Calculated properties

1. hexagonal ruthenium (Ru) (P6_3/mmc), oxygen interstitial at an ⟨a⟩ edge dislocation with {10-10} glide plane, b = 1/3⟨11-20⟩, line direction [0001], slip plane (1-100), one defect per 8.5 Å of dislocation line: PBEsol dNN(O) in the bulk 1.86 angstrom, Löwdin partial charge of O in bulk material -0.47 e
2. single gas-phase pair of neutral Sn and Ta atoms, lowest electronic state found, unrestricted calculation: scalar-relativistic r2SCAN ⟨S²⟩ value at R = 1.5 Å 3.79, ⟨S²⟩ value at R = 1.6 Å 3.80, ⟨S²⟩ value at R = 1.8 Å 1.40, ⟨S²⟩ value at R = 2 Å 1.44, ⟨S²⟩ value at R = 2.2 Å 1.39, ⟨S²⟩ value at R = 2.4 Å 3.83
3. amorphous-phase InGaZnO4, Ga atom (bonded to 4 O; 2.24 Å from the defect) at interstitial H (charge -1; as a hydroxyl; nearest metals Zn at 2.2 Å, Ga at 2.2 Å, Ga at 2.6 Å, Zn at 2.8 Å and In at 3.1 Å): HSE06 on r2SCAN geometries (remark: such values missed their lab check; a learned potential made the glass; metals trap two of the electrons, and in HSE06 such forms are almost never as stable as charge +1; includes a lasting rearrangement of the glass) ⁷¹Ga QCC (C_Q) 6.9 MHz
4. pre-reaction complex of the gas-phase protolysis RhCl(CO)2 + H2O2 → Rh(OOH)(CO)2 + HCl, in the singlet electronic state: ωB97X-D3(BJ) entropy relative to the separated reactants at 298 K and 1 bar -166.5 J/(mol K), Hirshfeld fragment charge (first reactant) -0.10 e
5. the reaction MoO((CH3)3CN)* → Mo((CH3)3CN)* + O* on Mo(321): r2SCAN+rVV10//rev-vdW-DF2 (remark: this method puts whole depositions too far uphill) reaction energy at infinite separation of the adsorbed species 0.14 eV
6. α-cristobalite SiO2(101) surface with 4.9 single silanol groups per nm², band of the Si-O stretch of OH bonded to Si (mixed with the bend of OH bonded to Si; motion of the slab's own bonds; 4 modes per cell) at the reacting site before the step O-H* + Hf(MeCp)2Me(OMe) → O-Hf(MeCp)2(OMe)* + CH4, slab model with a cell area of 1.6 nm²: rev-vdW-DF2 bond length averaged over the stretching bonds 1.644 angstrom
7. nitrogen substituting for oxygen in amorphous indium gallium zinc oxide (In:Ga:Zn = 1:2:1), net charge 0, N-Ga bond distances: 1.92/1.93/1.94 Å: r2SCAN (remark: a learned potential made the glass) Bader charge of that N -1.19 e
8. surface-bound TiBr4 on silicon-terminated C54-TiSi2(111): rev-vdW-DF2 (remark: some starts fell apart, so it may be short-lived) d(Ti_ads–Si_surf), shortest 2.52 angstrom, shortest Ti(adsorbate)–Ti(surface) bond length 3.33 angstrom, d(Br_ads–Ti_surf), shortest 2.74 angstrom, max. Ti-Br bond length (adsorbate) 2.61 angstrom
9. H2O on the Si(100)-(2×1):Br surface, one Br on every dimer atom, molecular adsorbate, areal density 0.85 nm⁻²: rev-vdW-DF2//r2SCAN+rVV10 (remark: not checked against measurements) adsorption energy (negative if bound) -0.23 eV
10. W(C2H5)F4* fragmentation step giving WF4* + C2H5* on an W(110) slab: rev-vdW-DF2 (remark: this method missed its lab check) energy barrier for the surface reaction from the adsorbed initial state 0.25 eV
11. vitreous TiSi2O6, one H2 molecule, static, min.-energy site, 1 cell, d(center–nearest atom) = 3.01 Å in pristine glass, min. contact d(H···O) = 2.72 Å: r2SCAN+rVV10 (remark: a learned potential made the glass) harmonic vibrational frequency of the guest's highest mode with the glass atoms frozen 4330 1/cm, 2nd highest harmonic frequency of the guest (host atoms fixed) 330 1/cm, 3rd highest harmonic vibrational wavenumber of the guest in the rigid glass 250 1/cm, ω_harm of the guest (4th highest mode, fixed host) 180 1/cm, ω_harm of the guest (5th highest mode, fixed host) 170 1/cm
12. WF6 on unpassivated, bare Ti(0001), coverage 0.84 per nm², reacted: split into WF2 (on Ti) and 4 × F (on Ti), 4 W-F bonds opened: r2SCAN+rVV10 (remark: this method missed its lab check; the slab's magnetism is unchecked; the slab's magnetism is probably much exaggerated; other products may be lower) energy change on reactive adsorption of the gas-phase molecule (negative if exothermic) -10.63 eV
13. gaseous SiH(CO), name: carbonylhydridosilicon: ωB97M-V//ωB97X-D3(BJ) (remark: not checked against measurements) adiabatic electron affinity 1.43 eV
14. heavily doped Si (Fd-3m) with In substituting for 1.56% of the host atoms (7.7×10²⁰ cm⁻³), regularly spaced neutral dopants, constrained to the pristine r2SCAN cell, no SO coupling: HSE06 on r2SCAN geometries (remark: this method missed its lab check) calculated bandgap shift upon doping, measured between the host-like band edges -0.176 eV
15. gas-phase electron-impact dissociative ionization e + CCl2 → CCl⁺ + Cl + 2e: PBE0-D3(BJ)//ωB97X-D3(BJ) 0 K thermochemical limit for the reaction 12.43 eV
16. a-InGaZnO (In:Ga:Zn = 2:1:1), Zn atom (bonded to 4 O; to 5 O without the defect; 2.05 Å from the defect) at an O vacancy (charge 0; the missing O was bonded to 2 Ga and 1 Zn; nearest metals Ga at 1.4 Å, Ga at 1.5 Å, Zn at 2.1 Å, Ga at 2.8 Å and Ga at 3.7 Å): r2SCAN (remark: such values missed their lab check; a learned potential made the glass) ⁶⁷Zn quadrupole coupling C_Q (eQV_zz/h) -41.6 MHz, ηQ 0.74